Computed values

* N substituting for O near the a-SiO2/a-InGaZnO4 interface, 3.0 Å into the amorphous InGaZnO4 from interface 1, at a site bonded to 1 Ga + 1 In + 2 Zn: DFT-r2SCAN (remark: one site in one model; includes a wider rearrangement of the stack; not converged with the cell's size; an unsure charge correction; its depth differs with its charge; the same calculation in HSE06 missed its lab check) spacing of the (q/q−1) and (q+1/q) charge transition levels, U_eff = ε(q/q−1) − ε(q+1/q), at q = +4 -0.68 eV, spacing of the (q/q−1) and (q+1/q) charge transition levels, U_eff = ε(q/q−1) − ε(q+1/q), at q = +3 -0.07 eV, spacing of the (q/q−1) and (q+1/q) charge transition levels, U_eff = ε(q/q−1) − ε(q+1/q), at q = +2 -1.23 eV
* C on Si's site near the interface of nitrided SiO2 on the polar faces of 4H-SiC, 1.1 Å into the 4H-SiC from interface 2, the C face, (000-1), of 4H-SiC against nitrided SiO2, at a site bonded to 2 C + 2 N: TASK (remark: one site in one model; includes a wider rearrangement of the stack; its rebonding leaves an atom further out short of a bond; not converged with the cell's size; the same calculation in HSE06 missed its lab check) spacing of the (q/q−1) and (q+1/q) charge transition levels, U_eff = ε(q/q−1) − ε(q+1/q), at q = +1 -0.14 eV